Simulation summary

When an In atom (neighbours O at 2.05, 2.05, 2.06, 2.18 and 2.34 Å; nearest metal Ga at 3.10 Å; 2.48 Å from the defect) at an O vacancy holding one H (charge 0; as H on metal; the missing O was bonded to 2 In and 1 Ga; nearest metals Ga at 2.1 Å, Ga at 2.3 Å, In at 2.5 Å, In at 2.7 Å and In at 3.4 Å) in amorphous InGaZnO₄ (a-InGaZnO₄) is calculated with r²SCAN (remark: a learned potential made the glass; it may ionize in a larger cell; this form is never the stable one in HSE06), the net s spin on the atom (in its PAW sphere) is 0.004 electrons, the net p spin on the atom (in its PAW sphere) is 0.002 electrons and the net d spin on the atom (in its PAW sphere) is 0.001 electrons.